We ran r²SCAN+rVV10 on TiO2 in its anatase form ((112) film at +3% biaxial strain, space group C2/c) (remark: not checked against measurements) and found that its E(strained) − E(stress-free) is 45.5 meV per formula unit and its in-plane stress (σxx + σyy)/2 (tensile positive) is 7.0 GPa. We ran DFT (LDA) on Ba2TiO4 in the Ruddlesden-Popper structure ((001) film at -2% biaxial strain, space group I4/mmm) (remark: not checked against measurements) and found that its E(strained) − E(stress-free) is 72.6 meV per formula unit and its in-plane stress (σxx + σyy)/2 (tensile positive) is -6.0 GPa. We ran r²SCAN+rVV10 on rutile TiO2 with 1 Si for Ti in 8 formula units ((110) film at +2% biaxial strain, space group C2) (remark: not checked against measurements; for one orientation of the dopants) and found that its E(strained) − E(stress-free) is 37.9 meV per formula unit and its in-plane stress (σxx + σyy)/2 (tensile positive) is 8.5 GPa. We ran DFT (LDA) on the perovskite compound KNbO3 ((001) film at +1% biaxial strain, space group Amm2) (remark: not checked against measurements) and found that its E(strained) − E(stress-free) is 6.3 meV per formula unit and its in-plane stress (σxx + σyy)/2 (tensile positive) is 2.1 GPa. When the perovskite compound SrTiO3 ((001) film clamped to the lattice of LaNiO3, space group I4cm) is calculated with DFT (LDA) (remark: not checked against measurements), the E(strained) − E(stress-free) is 60.1 meV per formula unit, the in-plane stress (σxx + σyy)/2 (tensile positive) is -7.6 GPa and the applied in-plane strain ε∥ (biaxial, tensile > 0) is -2.46 %. When (Al, Ta) co-doped rutile TiO2 with 1 Al and 1 Ta on Ti sites in 8 formula units (lowest arrangement found, (110) film clamped to the lattice of RuO2, space group Cm) is calculated with DFT-PBEsol (remark: not checked against measurements; for one orientation of the dopants), the E(strained) − E(stress-free) is 77.8 meV per formula unit, the in-plane stress (σxx + σyy)/2 (tensile positive) is 4.8 GPa, the in-plane strain imposed via the basal lattice parameter (positive = tensile) is -2.75 % and the in-plane strain ε∥ applied via c (> 0 for tension) is 4.90 %. We ran r²SCAN+rVV10 on Ba3Ti2O7 in the Ruddlesden-Popper structure ((001) film at 0% biaxial strain, space group Fmm2) (remark: not checked against measurements) and found that its E(strained) − E(stress-free) is 0.3 meV per formula unit and its in-plane stress (σxx + σyy)/2 (tensile positive) is 0.0 GPa. We ran DFT-PBEsol on TiO2 (rutile) ((100) film strained 50% of the way to the lattice of SnO2, space group Pnn2) (remark: not checked against measurements) and found that its E(strained) − E(stress-free) is 72.9 meV per formula unit, its in-plane stress (σxx + σyy)/2 (tensile positive) is 8.7 GPa, its in-plane strain imposed via the basal lattice parameter (positive = tensile) is 1.91 % and its in-plane strain ε∥ applied via c (> 0 for tension) is 4.63 %. We ran DFT (LDA) on rutile TiO2 with 2 Al for Ti and 1 O vacancy in 8 formula units (lowest arrangement found, (101) film clamped to the lattice of RuO2, space group P1) (remark: not checked against measurements) and found that its E(strained) − E(stress-free) is 3.5 meV per formula unit, its in-plane stress (σxx + σyy)/2 (tensile positive) is -1.7 GPa, its in-plane strain imposed via the basal lattice parameter (positive = tensile) is -1.63 % and its in-plane strain ε∥ applied via c (> 0 for tension) is 5.13 %. When Be-doped rock-salt MgO (4 Be replacing Mg in 16 formula units) (one quasi-random cell, (001) film at -1% biaxial strain, space group P1) is calculated with DFT-PBEsol (remark: not checked against measurements), the E(strained) − E(stress-free) is 2.9 meV per formula unit and the in-plane stress (σxx + σyy)/2 (tensile positive) is -2.6 GPa. When Sr4Ti3O10 in the Ruddlesden-Popper structure ((001) film clamped to the lattice of SrRuO3, space group Cmc21) is calculated with DFT-PBEsol (remark: not checked against measurements; its symmetry isn't settled), the E(strained) − E(stress-free) is 4.9 meV per formula unit, the in-plane stress (σxx + σyy)/2 (tensile positive) is 1.0 GPa and the applied in-plane strain ε∥ (biaxial, tensile > 0) is 0.35 %. When Sr3Ti2O7 in the Ruddlesden-Popper structure ((001) film clamped to the lattice of SrMoO3, space group Fmm2) is calculated with r²SCAN+rVV10 (remark: not checked against measurements; functionals give different space groups), the E(strained) − E(stress-free) is 92.1 meV per formula unit, the in-plane stress (σxx + σyy)/2 (tensile positive) is 4.7 GPa and the applied in-plane strain ε∥ (biaxial, tensile > 0) is 1.81 %. When (La, Al) co-substituted perovskite SrTiO3 (1 La on Sr sites and 1 Al on Ti sites per 4 formula units) (lowest arrangement found, (110) film at +2% biaxial strain, space group P1) is calculated with r²SCAN+rVV10 (remark: not checked against measurements; for one orientation of the dopants), the E(strained) − E(stress-free) is 48.5 meV per formula unit and the in-plane stress (σxx + σyy)/2 (tensile positive) is 6.9 GPa. When the perovskite compound BaSnO3 ((001) film at +2% biaxial strain, space group Fmmm) is calculated with DFT (LDA) (remark: not checked against measurements; its symmetry isn't settled), the E(strained) − E(stress-free) is 51.5 meV per formula unit and the in-plane stress (σxx + σyy)/2 (tensile positive) is 5.9 GPa. We ran DFT (LDA) on TiO2 (rutile) ((110) film strained 50% of the way to the lattice of RuO2, space group Cmm2) (remark: not checked against measurements) and found that its E(strained) − E(stress-free) is 27.3 meV per formula unit, its in-plane stress (σxx + σyy)/2 (tensile positive) is 3.6 GPa, its in-plane strain imposed via the basal lattice parameter (positive = tensile) is -1.33 % and its in-plane strain ε∥ applied via c (> 0 for tension) is 2.71 %. We ran DFT-PBEsol on rutile-phase TiO2 containing 2 La in place of Ti and 1 vacant O site per 8 formula units (lowest arrangement found, (101) film clamped to the lattice of MoO2, space group P1) (remark: not checked against measurements; the rutile cell is probably only metastable; the rutile cell is partly reconstructed; for one orientation of the dopants) and found that its E(strained) − E(stress-free) is 84.6 meV per formula unit, its in-plane stress (σxx + σyy)/2 (tensile positive) is -6.9 GPa, its in-plane strain imposed via the basal lattice parameter (positive = tensile) is -4.26 % and its in-plane strain ε∥ applied via c (> 0 for tension) is -7.90 %. When Be-doped rock-salt MgO (1 Be replacing Mg in 16 formula units) ((001) film at -2% biaxial strain, space group Cm) is calculated with r²SCAN+rVV10 (remark: not checked against measurements), the E(strained) − E(stress-free) is 15.9 meV per formula unit and the in-plane stress (σxx + σyy)/2 (tensile positive) is -7.3 GPa. When perovskite SrTiO3 with 1 Ba for Sr in 4 formula units ((111) film clamped to the lattice of SrRuO3, space group Pm) is calculated with r²SCAN+rVV10 (remark: not checked against measurements; for one orientation of the dopants), the E(strained) − E(stress-free) is 1.5 meV per formula unit, the in-plane stress (σxx + σyy)/2 (tensile positive) is -1.2 GPa and the applied in-plane strain ε∥ (biaxial, tensile > 0) is -0.37 %. We ran DFT (LDA) on Ruddlesden-Popper Sr2TiO4 ((001) film at 0% biaxial strain, space group I4/mmm) (remark: not checked against measurements) and found that its E(strained) − E(stress-free) is 0.0 meV per formula unit and its in-plane stress (σxx + σyy)/2 (tensile positive) is 0.0 GPa. We ran DFT (LDA) on Sr4Ti3O10 in the Ruddlesden-Popper structure ((001) film at -3% biaxial strain, space group Cmce) (remark: not checked against measurements; the Ruddlesden-Popper cell can't hold tilts that may lower it) and found that its E(strained) − E(stress-free) is 371.1 meV per formula unit and its in-plane stress (σxx + σyy)/2 (tensile positive) is -9.4 GPa. We ran DFT-PBEsol on perovskite SrTiO3:Ba (1 Ba_Sr per 4 f.u.) ((001) film at +3% biaxial strain, space group Pm) (remark: not checked against measurements; for one orientation of the dopants) and found that its E(strained) − E(stress-free) is 61.0 meV per formula unit and its in-plane stress (σxx + σyy)/2 (tensile positive) is 5.0 GPa. When TiO2 (rutile) ((101) film strained 50% of the way to the lattice of WO2, space group P1) is calculated with DFT (LDA) (remark: not checked against measurements), the E(strained) − E(stress-free) is 42.7 meV per formula unit, the in-plane stress (σxx + σyy)/2 (tensile positive) is 8.3 GPa, the in-plane strain imposed via the basal lattice parameter (positive = tensile) is 3.38 % and the in-plane strain ε∥ applied via c (> 0 for tension) is -2.81 %. We ran DFT-PBEsol on the perovskite compound CaTiO3 ((001) film at +1% biaxial strain, space group P1) (remark: not checked against measurements) and found that its E(strained) − E(stress-free) is 11.9 meV per formula unit and its in-plane stress (σxx + σyy)/2 (tensile positive) is 3.0 GPa. We ran DFT (LDA) on rutile-phase TiO2 containing 2 Ga in place of Ti and 1 vacant O site per 8 formula units (lowest arrangement found, (101) film clamped to the lattice of RuO2, space group P1) (remark: not checked against measurements; for one orientation of the dopants) and found that its E(strained) − E(stress-free) is 14.3 meV per formula unit, its in-plane stress (σxx + σyy)/2 (tensile positive) is -4.7 GPa, its in-plane strain imposed via the basal lattice parameter (positive = tensile) is -2.62 % and its in-plane strain ε∥ applied via c (> 0 for tension) is 4.46 %.